Computed values

When a Se atom occupying a P lattice site (site 2 of 2) in B5P3As2 in Imm2 (1 of 9 replaced) is calculated with PBEsol, the substitution energy is 2.22 eV.
We ran WC on the HfC (0001) surface in P6_3/mmc (11.6 Å thick) and found that its ionization energy is 4.02 eV.